Calculations on tetragonal AmO2 (P4_2/mnm) with WC (remark: doubtful: it includes the strain energy of another functional's geometry) yield an energy relative to the fluorite phase of 136.4 meV atom⁻¹.
With PBEsol, we obtain for hexagonal WTaGe (P-62m) a ΔE_f of -0.19 eV/atom.
Calculations on tetragonal Ru8W (I4/mmm) with SCAN yield a density of states within about 0.2 eV of the Fermi energy of 1.044 states/eV per atom.
With HSE06+D3, we obtain for triclinic IBr3 (P-1) (pressure: 1 GPa) a m_e* of 0.36 mₑ.
Calculations on orthorhombic AlCo8NbTi2 (Fmmm) ((001)-plane biaxial strain: +1%) with PBEsol yield a density of states within about 0.4 eV of the Fermi energy of 1.074 states/eV per atom, an E_strain of 2.402 meV atom⁻¹ and an average in-plane stress (tensile positive) of 3.197 GPa.
With HSE06, we obtain for trigonal InAu2PdCo (P3m1) ([0001] axis strained uniaxially by +1%) a calculated bandgap energy of 0.00 eV.
Calculations on tetragonal NiPd2Sc (P4/mmm) (FM) with BEEF-vdW yield a density of states within about 0.4 eV of the Fermi energy of 0.889 states/eV per atom, a DOS spin polarization near E_F of -13.71 % and a largest local magnetic moment (spin contribution) of 0.175 μB.
With HSE06, we obtain for tetragonal MoCrSm2O8 (I-4m2) ([001] axis strained uniaxially by +1.5%) a largest local magnetic moment (spin contribution) of 4.960 μB.
Calculations on Al2GaP2As (I4mm) with PBEsol+D3 (remark: doubtful: it includes the strain energy of another functional's geometry) yield a ΔE_f of -0.24 eV/atom.
Calculations on MnTeO3 (P21/c) with HSE06 (remark: not the ground state) yield a largest local magnetic moment (spin contribution) of 4.559 μB.
Calculations on cubic In4Mn4WCr3Mo4 (P-43m) with r2SCAN (remark: doubtful) yield a net magnetization of 1.29 Bohr magnetons per atom.
Calculations on Hf3Zr3PtSb2 (P-62m) with r2SCAN yield a mean atomic volume of 21.6 A^3/atom.